DFT results

MnPt5Ga4 (P4/mmm, tetragonal); PBEsol+DMFT; maximum dynamically screened moment of a d shell in the paramagnetic state 3.792 μB; instantaneous d-shell moment (maximum over sites) 3.903 μB
SmSeF (R-3m); SOGGA (remark: doubtful: it includes the strain energy of another functional's geometry); ΔH_f -2.44 eV atom⁻¹